DFT results

HSE06 + SOC predicts that the junction between Al0.5625Ga0.4375As0.8125P0.1875 and AlPSb (Sb content 18.75%), pseudomorphic on GaAs(001) (remark: the electron barrier from the first layer into the second and hole barrier from the first layer into the second missed their lab checks) has an electron barrier from the first layer into the second layer of -0.408 eV.

r2SCAN + SOC predicts that Ag2CoCr2S6 (C2/m) has a magnetic anisotropy energy density of 0.18 MJ/m³, a magnetic anisotropy energy (MAE) of 0.12 meV per magnetic atom, a magnetocrystalline anisotropy field μ₀H_A of 1.7 T, a κ (magnetic hardness) of 1.75 and a theoretical maximum energy product of 15 kJ/m³.